## Ac3NpO7 (Cmcm)
r2SCAN results
ΔH_f: -3.65 eV/atom

## KFe2S2 (I4/mmm)
r2SCAN results
ΔH_f: -0.82 eV/atom

## Ba2RhIr (Amm2)
r2SCAN results
ΔH_f: -0.24 eV/atom

## MnNi2AgN (P4/mmm)
r2SCAN results
ΔH_f: -0.16 eV/atom